According to r2SCAN, an O substitutional on P complexed with a Si substitutional on In in cubic InP in F-43m, cubic (charge +2, Cs symmetry, local vibrational mode: the 4th highest of 7 found about its light atoms) (remark: the defect has a further local mode, which wasn't calculated; may lie within the host's longitudinal optical band) has a kinetic energy distribution (KED) fraction for the Si atom in the defect of 0.19, a squared amplitude of the normalised mass-weighted eigenvector on a P atom 2.32 Å from the defect Si, larger of 2 such values of 0.17, a fraction of the mode's kinetic energy on a P atom 2.32 Å from the defect's Si atom (smaller fraction of 2 such atoms) of 0.17, a kinetic energy distribution (KED) fraction for one phosphorus atom 2.40 Å from the defect's silicon of 0.10 and a kinetic energy distribution (KED) fraction for the O atom in the defect of 0.09.
According to r2SCAN ΔSCF on r2SCAN+rVV10 geometries, a C atom (bonded to 2 H, N and C; C-N 1.46 Å, C-C 1.53 Å; one of 5 alike) of intact adsorbed Hf(NEt2)4 on Ru(0001), with a quarter layer of O in hcp hollows (2×2) (coverage 0.57 per nm²) (remark: not checked against measurements) has an initial-state part of the C 1s shift (relative to C bonded to 2 H, N and C in gaseous Hf(NEt2)4, a mean over 8 such atoms, after adding the adsorbate-free surface's work function) of 1.21 eV.
According to r2SCAN, interstitial N in BN in F-43m (charge +1, D2d symmetry) has a N-N bond distance at the defect site of 1.241 Å and a net integrated spin magnetization of 2 μ_B.
At the HSE06-D3(BJ)//r2SCAN+rVV10 level, the etch step (*O)SiF3 + *Si-F → *O-*Si + SiF4(g) (SiF4 leaving, with a neighbour's F; once the site has reacted with 1 HF) on low-quartz SiO2 (0001) surface capped with F at 9.7 atoms per nm² (cell area 1.44 nm²) (remark: not checked against measurements; the atom is taken from another neighbour than the equation's) shows a reaction energy (to the separated products, at the best site found) of 2.09 eV.